{"compound": "kotulskite (PdTe)", "space_group": "P63/mmc", "method": "r2SCAN", "N(E) within ~0.2 eV of EF [states/eV per atom]": 0.492, "mean carrier speed at the Fermi energy [10⁵ m/s]": 5.899}
{"compound": "W3ZrSe8", "space_group": "Pmm2", "system": "-0.5% uniaxial strain along [001]", "method": "PBE+D3(BJ)", "calculated band gap [eV]": 0.00}
{"compound": "In6N5P", "space_group": "P3m1, trigonal", "method": "GFN1-xTB (tight binding)", "volume per atom [Å^3/atom]": 18.8}
{"compound": "Nb2VN3", "space_group": "P-3m1, trigonal", "method": "LDA", "N(E) within ~0.2 eV of EF [states/eV per atom]": 0.602}